DFT results

At the DD-RSH-CAM level, the Ge(Al) defect in rhombohedral AlLaO₃ [R3̄c, no. 167] shows a distance between Ge and its nearest neighbor O in the +1 charge state of 1.88 Å, a displacement of Ge from the lattice site in charge state +1 of 0.00 Å, a distance between Ge and its nearest neighbor O in the -1 charge state of 2.10 Å and a displacement of Ge from the lattice site in charge state -1 of 0.01 Å.

According to LAK on r2SCAN geometries, an O atom (bonded to 1 Ga and 3 Zn; 2.84 Å from the defect) at an O vacancy holding one H (charge -1; as H on metal; the missing O was bonded to 1 Ga and 3 Zn; nearest metals Zn at 1.8 Å, Zn at 1.9 Å, Zn at 1.9 Å, Ga at 2.3 Å and Zn at 3.2 Å) in Ga-Zn-O in the amorphous phase (Ga:Zn at. ratio 1:2) (remark: such values missed their lab check; a learned potential made the glass; metals trap two of the electrons, and in HSE06 such forms are almost never as stable as charge +1) has a ¹⁷O QCC (C_Q) of 3.19 MHz.

According to PBEsol ΔSCF on r2SCAN+rVV10 geometries, a surface Al atom (bonded to 5 O, and to O of the adsorbate; 0.3 Å below the adsorbate-free surface's top heavy atom; one of 2 alike) beside intact adsorbed acetylacetone (enol) on bare α-Al2O3(1-102) (coverage 0.82 per nm²) (remark: its calibration, in a metal, may not carry over; at best metastable, as a reacted form is lower) has an Al 2p3/2 core-level binding energy (CLBE, from the surface's pre-adsorption vacuum level, aligned to one measured peak) of 79.10 eV.

At the r2SCAN+rVV10 level, a free-standing (010) film of 6 cation layers cut from antipolar orthorhombic (Pbca) ZrO2 (indexed on a 10.1 × 5.3 × 5.1 Å cell, with 2 × (O replaced by NH) on each face per 51 Å² cell) (remark: not checked against measurements; the bare film is only metastable) shows a reaction energy relative to the bare film per O replaced by NH, with NH₃ consumed and H₂O released (negative if favorable) of 0.935 eV.

According to harmonic transition-state theory on r2SCAN+rVV10//rev-vdW-DF2, the elementary step WF₆* + H* → WF₅* + HF* on W(110) (remark: the same calculation in rev-vdW-DF2 missed its lab check on barriers; only an estimate, as no saddle converged; further bonds break past the saddle) has a log10 of the reverse rate constant in s⁻¹ at 300 °C, per site at unit coverages of 2.8.

At the DFT-PBEsol level, amorphous Ru36Al54C10 (melt-quenched) (remark: some light atoms bonded to each other; not fully relaxed; a learned potential made the glass) shows a mass-to-volume ratio m/V of 6.25 g/cc.

At the r2SCAN on HSE06 geometries level, the Hg(Ga) defect in monoclinic Ga₂O₃ (charge +1, spin 1, on the Ga site with 6 O at a mean 2.00 Å, about Cs symmetry, nucleus: O with 2 Ga at 1.86 to 1.97 Å and 1 Hg at 2.15 Å, 2.15 Å from the atom with the most spin, mean of 2 alike) (remark: in a test radical the isotropic part was over 25% off the all-electron value) shows an isotropic part of the ¹⁷O hyperfine tensor of -29.8 MHz and an anisotropic ¹⁷O hyperfine coupling constant b (A∥ = a + 2b) of -24.8 MHz.

According to harmonic transition-state theory on r2SCAN+rVV10//rev-vdW-DF2, CH₃CH₂OH(ads) → CH₃CHOH(ads) + H(ads) on acetylacetonate-covered Ir(111) (3.1 ligands/nm²) (1.61 nm² cell, acac: acetylacetonate) (remark: the same calculation in rev-vdW-DF2 missed its lab check on clean surfaces' barriers; the layer has a lower arrangement that the search missed; the search may have missed a lower arrangement of the layer) has a log10(k_f/s⁻¹) at 200 °C of 4.4, a log10(k_f/s⁻¹) at 300 °C of 5.9, a log10(k_f/s⁻¹) at 400 °C of 7.0 and a log10(reaction probability per collision from the gas) at 300 °C, site blocking by the layer ignored of -6.3.

According to r2SCAN+rVV10//rev-vdW-DF2, the reaction Ru(EtCp)* + H* → Ru* + EtCpH* on Al/Ru-terminated RuAl(110) (EtCpH: 1-ethylcyclopentadiene) (remark: the same calculation in rev-vdW-DF2 missed its lab check; DFT didn't follow the whole path; the slab's lower magnetic state isn't used) has an activation energy relative to the separately adsorbed reactants of 2.32 eV.

At the PBEsol ΔSCF on HSE06+D3(BJ) geometries level, an O atom (bonded to 3 Hf at 2.07 to 2.19 Å; 4.1 Å from the defect's centre; 3.0 Å into the amorphous HfO2 from the interface) at an O vacancy (charge +2; 1.5 Å into the amorphous HfO2 from the interface) in a stack of amorphous HfO₂/monolayer WSe₂ stack (remark: atoms' shifts narrowly missed their lab check; one small model of the interface; includes a wider rearrangement of the stack) shows an O 1s binding energy shift with respect to the same atom without the defect of 0.65 eV, an initial-state O 1s binding energy shift relative to the same atom in the defect-free structure of 0.49 eV and a contribution of final-state screening to the oxygen 1s XPS shift compared with the same atom without the defect of 0.16 eV.

According to DFT (r2SCAN), N diffusion along the coincidence interface of Ir(111) with N-terminated WC-type TaN(0001) (matched at 16:13 surface cells, rotated by 13.9°, TaN strained by 2.7% and 2.7%) (remark: this method missed its lab check; an idealized interface; some host atoms leave their sites in the lowest form) has a relative energy of interstitial N, referenced to the most stable N state there of 0.00 eV.

At the RPBE level, the Re(Ni)–V(Ni) complex in Ni [Fm3̄m, no. 225] (in the lowest-energy configuration along its migration path) (remark: a rival form or path lies close; this method missed its lab check) shows a trace of the relaxation volume tensor of 0.1 Å³.

At the DFT (r2SCAN) level, O-substituted Ge (Fd-3m, dopant site fraction 3.12%, dopant density 1.4×10²¹ cm⁻³) (periodic array of neutral dopants, at the undoped r2SCAN lattice, site symmetry mm2, no spin-orbit coupling, conduction band edge taken at L) (remark: not checked against measurements; the host is distorted throughout the cell; another form is close in energy, and other methods may prefer it; its carriers are neither clearly free nor bound; the valence band edge is ill-defined) shows a calculated mean in-gap impurity-band position ⟨E_IB⟩ − E_VBM of 0.14 eV, a calculated minimum energy E_min of the impurity-derived gap states (vs. VBM) of -0.22 eV, a calculated E_top − E_VBM for the impurity band in the gap of 0.60 eV, a fractional occupation of the impurity band in the band gap of 3 %, a projection of the in-gap impurity band onto the O atom of 3 % and a degree of localisation of the in-gap impurity band on the atoms neighbouring O of 37 %.

According to HSE06 ΔSCF on r2SCAN+rVV10 geometries, an I atom (bonded to In of the surface) of reacted SiH2I2 (split into H2ISi (on In and P) and I (on In)) on clean (110) surface of InP (surface concentration Γ = 0.68 nm⁻²) (remark: not checked against measurements; other products may be lower) has a chemical shift ΔE_b of the iodine 3d5/2 binding energy relative to iodine bonded to silicon in SiH₂I₂ vapour of -2.89 eV.

According to PBEsol ΔSCF on r2SCAN+rVV10 geometries, a surface Si atom (bonded to 4 Co and 3 Si, and to Mo of the adsorbate; 1.5 Å below the adsorbate-free surface's top heavy atom) beside reacted MoOCl4 (split into Cl2MoO (on Co and Si), Cl (on Si) and Cl (on Co and Si)) on bare CoSi₂(111) slab whose topmost trilayer is Si–Co–Si (surface concentration Γ = 0.91 nm⁻²) (remark: its lab check passed, but had no case like this; other products may be lower) has a Si 2p3/2 core-level binding energy (CLBE, Fermi-level reference, aligned to one measured peak) of 99.66 eV and a Si 2p3/2 chemical shift referenced to the substrate's own Si 2p3/2 line of 0.08 eV.

At the RPBE-D3//r2SCAN+rVV10 level, SiH3(NMe2) adsorbed on bare Si(111), with adatoms and rest atoms (2×2) (coverage 0.65 per nm², reacted: split into SiH3 (on Si) and C2H6N (on Si), 1 Si-N bond opened) (remark: the same calculation in r2SCAN+rVV10 missed its lab check; other products may be lower) shows an adsorption energy with surface reaction, referenced to the gas-phase molecule (exothermic negative) of -1.81 eV.

At the RPBE//r2SCAN+rVV10 level, the etch step (*N)2(*NH)Si(NH2) + HCl(g) → (*N)2(*NH)SiCl + NH3(g) (HCl replacing NH2) on amorphous Si₃N₄ functionalized with NH₂ (4.3/nm²) and NH (4.3/nm²) (surface Si with pre-reaction bonds to N of 1.71, 1.71, 1.81 and 1.85 Å, of which the 1.71 Å one breaks, lateral cell area 1.16 nm²) (remark: not checked against measurements; its edge-sharing tetrahedra may be unusually reactive; one patch of a glass that a learned potential made; one site of one small amorphous model; the surface is metastable, as it has a lower form) shows an E(separated products) − E(separated reactants) of -0.34 eV, a reaction energy from separated reactants to adsorbed products of -0.42 eV and an E_des of the gaseous product of 0.08 eV.

According to r2SCAN on HSE06 geometries, the In(Ge)–V(Ge) complex in Ge-I (at the measured lattice, charge -2, spin 1/2, about C2h symmetry, nucleus: Ge with 4 Ge at 2.44 to 2.45 Å, 4.13 Å from the atom with the most spin, mean of 4 alike, the lower in isotropic coupling's size of 2 such) (remark: probably depends on the cell's size; sensitive to the k-mesh; the isotropic part lacks core polarization) has an isotropic hyperfine coupling A_iso of the ⁷³Ge nucleus of -3.45 MHz and an anisotropic ⁷³Ge hyperfine coupling constant b (A∥ = a + 2b) of -1.32 MHz.

According to PBEsol on r2SCAN geometries, Sb diffusing by the vacancy mechanism in HfN [Fm3̄m, no. 225] (on the N sublattice, in a pair with one N vacancy) (remark: not checked against measurements; activation energies built on it missed their lab check) has a 3D migration barrier of 3.28 eV and a highest saddle-point energy for solute jumps, relative to the most stable solute–vacancy pair of 3.09 eV.

At the DFT (r2SCAN) level, a Zn atom (bonded to 4 O at 1.89 to 2.00 Å) in amorphous Ga-Zn oxide (Ga:Zn = 2:1) (defect-free, quenched sample 8) (remark: such values missed their lab check; a learned potential made the glass; the sign means little, as η is near 1) shows a C_Q (e²qQ/h) of ⁶⁷Zn of 20.3 MHz and an asymmetry η_Q of the quadrupole coupling tensor of 0.90.

At the DFT-PBEsol level, isolated Ti(ads) on biaxially strained Pt(111) (ε = −3%, compressive) (remark: the same calculation in r2SCAN+rVV10 missed its lab check on metal adatoms) shows an adsorption energy relative to the free atom (negative = bound) of -7.201 eV.

At the PW6B95-D3(BJ)//ωB97X-D3(BJ) level, the reactant complex of the gas-phase ligand exchange Sc(N(CH3)2)3 + SiH2Cl2 → Sc(N(CH3)2)2Cl + SiH2ClN(CH3)2 (singlet) (remark: not checked against measurements) shows a ΔH_298 with respect to the isolated reactants of -77.8 kJ/mol.

According to hybrid DFT (HSE06), interstitial H near the interface of Si3N4 on the polar faces of Al0.25Ga0.75N (0.1 Å into the amorphous Si3N4 from interface 2, the N face, (000-1), of Al0.25Ga0.75N against Si3N4, bonded to 1 N at charge +1, bonded to 1 Si at charge -1) (remark: one site in one model; includes a wider rearrangement of the stack; its depth differs with its charge; this method missed its lab check; includes rebonding) has a mass-weighted distortion ΔQ (+1/-1) of 13.4 amu^½ Å.

At the hybrid DFT (HSE06) level, a Si₂Ge≡Ge• centre near the SiO₂/relaxed Si₀.₅Ge₀.₅(001) interface (0.5 Å into the Si0.5Ge0.5 from interface 2, total charge +1, reaction: Ge-H + H in a bond of the channel → bare Ge + H2) (remark: one path at one site in one model; the reactants have a lower arrangement; this method missed its lab check) shows a forward energy barrier of 1.39 eV and an E_FS − E_IS of 0.69 eV.